With a collision-limit estimate on CCSD(T)//PBE0-D3(BJ), we obtain for the gas-phase reaction SnH3(NH2) → SnH2(NH2) + H (remark: not checked against measurements) a common logarithm of an upper bound on the high-pressure-limit rate constant in s⁻¹ at 200 °C of -17.5, a common logarithm of an upper bound on the high-pressure-limit rate constant in s⁻¹ at 300 °C of -11.6 and a common logarithm of an upper bound on the high-pressure-limit rate constant in s⁻¹ at 400 °C of -7.4.

With a collision-limit estimate on ωB97M(2)//PBE0-D3(BJ), we obtain for the gas-phase reaction LaCp2(vinyl) → LaCp2 + vinyl (remark: not checked against measurements) a common logarithm of an upper bound on the high-pressure-limit rate constant in s⁻¹ at 200 °C of -18.3, a common logarithm of an upper bound on the high-pressure-limit rate constant in s⁻¹ at 300 °C of -11.9 and a common logarithm of an upper bound on the high-pressure-limit rate constant in s⁻¹ at 400 °C of -7.5.

With a collision-limit estimate on r2SCAN-D4//PBE0-D3(BJ), we obtain for the gas-phase reaction MoF → Mo + F (remark: not checked against measurements) a common logarithm of an upper bound on the high-pressure-limit rate constant in s⁻¹ at 200 °C of -36.8, a common logarithm of an upper bound on the high-pressure-limit rate constant in s⁻¹ at 300 °C of -27.8 and a common logarithm of an upper bound on the high-pressure-limit rate constant in s⁻¹ at 400 °C of -21.5.

With a collision-limit estimate on PBE0-D3(BJ), we obtain for the gas-phase reaction CaH2 → CaH + H (remark: not checked against measurements) a common logarithm of an upper bound on the high-pressure-limit rate constant in s⁻¹ at 200 °C of -10.7, a common logarithm of an upper bound on the high-pressure-limit rate constant in s⁻¹ at 300 °C of -6.1 and a common logarithm of an upper bound on the high-pressure-limit rate constant in s⁻¹ at 400 °C of -2.9.

With a collision-limit estimate on r2SCAN-D4//PBE0-D3(BJ), we obtain for the gas-phase reaction VOI3 → VOI2 + I (remark: not checked against measurements) a common logarithm of an upper bound on the high-pressure-limit rate constant in s⁻¹ at 200 °C of -7.0, a common logarithm of an upper bound on the high-pressure-limit rate constant in s⁻¹ at 300 °C of -2.8 and a common logarithm of an upper bound on the high-pressure-limit rate constant in s⁻¹ at 400 °C of 0.2.

Calculations on the gas-phase reaction AlCpMe2 → AlMe2 + Cp with a collision-limit estimate on PBE0-D3(BJ) (remark: not checked against measurements) yield a common logarithm of an upper bound on the high-pressure-limit rate constant in s⁻¹ at 200 °C of -16.5, a common logarithm of an upper bound on the high-pressure-limit rate constant in s⁻¹ at 300 °C of -10.2 and a common logarithm of an upper bound on the high-pressure-limit rate constant in s⁻¹ at 400 °C of -5.8.

Calculations on the gas-phase reaction TaF4(NMe2) → TaF4 + NMe2 with a collision-limit estimate on CCSD(T)//PBE0-D3(BJ) (remark: not checked against measurements) yield a common logarithm of an upper bound on the high-pressure-limit rate constant in s⁻¹ at 200 °C of -21.2, a common logarithm of an upper bound on the high-pressure-limit rate constant in s⁻¹ at 300 °C of -14.1 and a common logarithm of an upper bound on the high-pressure-limit rate constant in s⁻¹ at 400 °C of -9.2.

With a collision-limit estimate on CCSD(T)//PBE0-D3(BJ), we obtain for the gas-phase reaction Rh(MeCp)(CO)2 → Rh(CO)2 + MeCp (remark: not checked against measurements) a common logarithm of an upper bound on the high-pressure-limit rate constant in s⁻¹ at 200 °C of -22.3, a common logarithm of an upper bound on the high-pressure-limit rate constant in s⁻¹ at 300 °C of -14.8 and a common logarithm of an upper bound on the high-pressure-limit rate constant in s⁻¹ at 400 °C of -9.5.

With a collision-limit estimate on ωB97M-V//PBE0-D3(BJ), we obtain for the gas-phase reaction Sc(iPrCp)3 → Sc(iPrCp)2 + iPrCp (remark: not checked against measurements) a common logarithm of an upper bound on the high-pressure-limit rate constant in s⁻¹ at 200 °C of -10.8, a common logarithm of an upper bound on the high-pressure-limit rate constant in s⁻¹ at 300 °C of -5.0 and a common logarithm of an upper bound on the high-pressure-limit rate constant in s⁻¹ at 400 °C of -1.0.

With a collision-limit estimate on ωB97M-V//PBE0-D3(BJ), we obtain for the gas-phase reaction Si(vinyl)(OMe)3 → Si(OMe)3 + vinyl (remark: not checked against measurements) a common logarithm of an upper bound on the high-pressure-limit rate constant in s⁻¹ at 200 °C of -29.7, a common logarithm of an upper bound on the high-pressure-limit rate constant in s⁻¹ at 300 °C of -21.1 and a common logarithm of an upper bound on the high-pressure-limit rate constant in s⁻¹ at 400 °C of -15.1.

Calculations on the gas-phase reaction Cr(triaz)3 → Cr(triaz)2 + triaz (triaz: 1,3-diisopropyltriazenido) with a collision-limit estimate on ωB97M(2)//PBE0-D3(BJ) (remark: not checked against measurements) yield a common logarithm of an upper bound on the high-pressure-limit rate constant in s⁻¹ at 200 °C of -11.1, a common logarithm of an upper bound on the high-pressure-limit rate constant in s⁻¹ at 300 °C of -5.2 and a common logarithm of an upper bound on the high-pressure-limit rate constant in s⁻¹ at 400 °C of -1.1.

With a collision-limit estimate on ωB97M(2)//PBE0-D3(BJ), we obtain for the gas-phase reaction YCp2Cl → YCp2 + Cl (remark: not checked against measurements) a common logarithm of an upper bound on the high-pressure-limit rate constant in s⁻¹ at 200 °C of -42.1, a common logarithm of an upper bound on the high-pressure-limit rate constant in s⁻¹ at 300 °C of -31.8 and a common logarithm of an upper bound on the high-pressure-limit rate constant in s⁻¹ at 400 °C of -24.7.